Calculated properties

r2SCAN+rVV10 gives technetium tetrachloride (space group #61) (T = 300 K) a frequency below which heat is carried (50%) of 33 cm-1 and a frequency below which heat is carried (90%) of 120 cm-1.

r2SCAN predicts that LiB(OH)4 (space group Pbca) (at 300 K) has a frequency below which heat is carried (50%) of 57 cm-1 and a frequency below which heat is carried (90%) of 159 cm-1.